Simulation summary

At the GGA-PBEsol level, the (100) surface of CeCu2SiGe in I4mm (4.1 Å thick layer) (remark: doubtful: it includes the strain energy of another functional's geometry) shows a surface energy of 1.63 J/m².

According to GGA-PBE, the (10-10) surface of PbSn2SSe2 in P-3m1 (7.3 Å thick layer) has a surface energy of 0.34 J/m².

At the MACE-MPA-0 (machine-learned potential) level, the (11-20) surface of ordered Cd0.5Zn0.5O in P3m1 (6.9 Å thick layer) shows a surface energy of 0.61 J/m².

According to GGA-PBEsol, the (100) surface of Ru3Co in Imm2 (8.0 Å film) has a surface energy of 3.49 J/m².

According to GGA-PBE, the (010) surface of NbMo5 in Cmmm (6.7 Å thick layer) (remark: doubtful: it includes the strain energy of another functional's geometry) has a surface energy of 2.75 J/m².

At the SevenNet-0 (machine-learned potential) level, the (11-20) surface of Mg2CdZnS4 in R-3m (9.2 Å thick layer) shows a surface energy of 0.63 J/m².

At the LDA level, the (110) surface of Ni3Sn4 in C2/m (11.6 Å thick layer) (remark: doubtful: it includes the strain energy of another functional's geometry) shows a surface energy of 1.37 J/m².

According to GGA-PBE, the (100) surface of beta-GaAlO3 in C2/m (11.8 Å film) has a surface energy of 0.64 J/m².

At the GGA-PBEsol level, the (110) surface of CuNi in P4/mmm (3.5 Å thick layer) shows a surface energy of 2.25 J/m².

As measured, GaAs (zinc-blende, F-43m) has a surface energy of 0.86 J/m² ((110) face). At the PBE+D4 level, the (11-20) surface of WZ gallium arsenide (8.0 Å thick layer) (remark: doubtful: it includes the strain energy of another functional's geometry) shows a surface energy of 0.76 J/m².

At the r²SCAN level, the (100) surface of Pb2SnSe2Te in Imm2 (8.7 Å thick layer) (remark: doubtful: it includes the strain energy of another functional's geometry) shows a surface energy of 0.23 J/m².

At the GGA-PBEsol level, the (100) surface of Au5CuSn6 in C2/m (6.6 Å thick layer) shows a surface energy of 0.77 J/m².

At the PBE+D3(BJ) level, the (110) surface of Na2BrCl in P4/mmm (14.4 Å film) (remark: doubtful: it includes the strain energy of another functional's geometry) shows a surface energy of 0.27 J/m².

According to GGA-PBE, the (100) surface of W2CoB2 in Immm (7.9 Å film) (remark: doubtful: it includes the strain energy of another functional's geometry) has a surface energy of 3.94 J/m².

At the GGA-PBE level, the (10-10) surface of Nb2CN in R-3m (5.4 Å thick layer) (remark: doubtful: it includes the strain energy of another functional's geometry) shows a surface energy of 2.64 J/m².

According to r²SCAN, the (111) surface of Li2O in Fm-3m (8.0 Å film) (remark: doubtful: it includes the strain energy of another functional's geometry) has a surface energy of 0.66 J/m².

According to GGA-PBE, the (11-20) surface of ordered Ga0.5Al1.5O3 in R-3 (4.8 Å thick layer) (remark: doubtful: it includes the strain energy of another functional's geometry) has a surface energy of 1.15 J/m².

At the r²SCAN level, the (001) surface of Au2AgSn in Cmcm (9.8 Å thick layer) (remark: doubtful: it includes the strain energy of another functional's geometry) shows a surface energy of 0.53 J/m².

According to GGA-PBE, the (010) surface of PtPdGeSi in Pmc21 (6.2 Å thick layer) has a surface energy of 1.60 J/m².

According to r²SCAN, the (001) surface of HfTiO4 in C2/m (14.4 Å film) (remark: doubtful: it includes the strain energy of another functional's geometry) has a surface energy of 1.57 J/m².

At the GGA-PBEsol level, the (100) surface of ordered Hf0.5Zr0.5Si in Pmn21 (3.8 Å thick layer) shows a surface energy of 2.15 J/m².

At the GGA-PBEsol level, the (010) surface of AuCuSn2 in Imm2 (15.7 Å thick layer) shows a surface energy of 1.18 J/m².

At the PET-MAD-S 1.6 (machine-learned potential) level, the (11-20) surface of hcp lutetium (8.6 Å thick layer) shows a surface energy of 1.27 J/m².

At the EAM (force field) level, the (10-10) surface of AuAg in R-3m (6.8 Å thick layer) shows a surface energy of 1.07 J/m².

Measurements on NbC (Fm-3m) find a mean surface energy of 2.35 J/m². According to GGA-PBE, the (001) surface of rock-salt niobium carbide in Fm-3m (6.7 Å thick layer) has a surface energy of 1.43 J/m².

According to GGA-PBEsol, the (100) surface of Co3Ni2Si10 in C2/m (10.9 Å thick layer) has a surface energy of 2.13 J/m².

At the PET-OMat-S (machine-learned potential) level, the (110) surface of GeSiO4 in C2221 (5.1 Å film) shows a surface energy of 0.57 J/m².

Measurements on SiO2 (phase not stated) find a mean surface energy of 0.287 J/m². According to PBE+D3(BJ), the (110) surface of stishovite (SiO2) in P42/mnm (5.9 Å film) (remark: doubtful: it includes the strain energy of another functional's geometry) has a surface energy of 1.40 J/m².

At the GGA-PBEsol level, the (110) surface of chalcopyrite copper indium sulfide in I-42d (5.8 Å thick layer) shows a surface energy of 0.50 J/m².

At the revTPSS level, the (11-20) surface of ordered MgS0.25Se0.75 in P-6m2 (11.1 Å thick layer) (remark: doubtful: it includes the strain energy of another functional's geometry) shows a surface energy of 0.44 J/m².

At the SCAN level, the (11-20) surface of Al2GaAs3 in P3m1 (8.0 Å thick layer) (remark: doubtful: it includes the strain energy of another functional's geometry) shows a surface energy of 0.82 J/m².

According to MACE-MPA-0 (machine-learned potential), the (100) surface of ordered AlAs0.4Sb0.6 in I-4m2 (8.5 Å thick layer) has a surface energy of 0.53 J/m².